NbW3S8 (space group Pm) / rVV10 / bulk elastic modulus 59 GPa
FeRu3Ga4 (space group P4/mmm) / PBEsol+DMFT / long-time d-shell moment in the paramagnet (maximum over sites) 1.771 μB / highest instantaneous on-site magnetic moment of the d electrons 2.276 μB / quasiparticle mass renormalization 2.936
GaAl2As3 (space group Pmn21), (100)-oriented surface, 12.1 Å thin film / PBEsol+D3(BJ) / ionisation energy 5.2 eV
NbSe2I2, nanosheet / PBEsol / ionisation energy 5.1 eV